Calculated properties

CuAuO(SeO3) in P-1 / PET-OMat, harmonic, on a structure that the potential relaxed and DFT didn't / wavenumber of the lowest-lying q = 0 optical phonon computed with an ML potential (negative for an unstable mode) 46 cm^-1 / highest Γ-point phonon frequency without LO-TO splitting (machine-learning potential) 782 cm^-1 / phonon ω$_{min}$ over cell-doubling q (ML potential, < 0 if imaginary) 20 cm^-1 / MLIP minimum phonon frequency ω$_{min}$ (negative if imaginary, otherwise 0) 0 cm^-1 / highest phonon wavenumber calculated with a machine-learning force field 787 cm^-1 / average vibrational frequency calculated with a machine-learned force field 304 cm^-1
Ag1 Bi2 Ga1 O5 in P$\bar{1}$ / r2SCAN+rVV10 / formation enthalpy -1.33 eV per atom
MgV4O10 in P-1 / r2SCAN+DMFT at 600 K, paramagnetic / largest instantaneous local magnetic moment along one axis from DMFT 1.54 Bohr magnetons / largest PM-state long-lived site magnetic moment along one axis calculated with DMFT 0.96 Bohr magnetons
Cr2 Mn1 Te4 V1(111) slab in P$\bar{1}$ / r2SCAN / surface energy γ 0.45 J/m²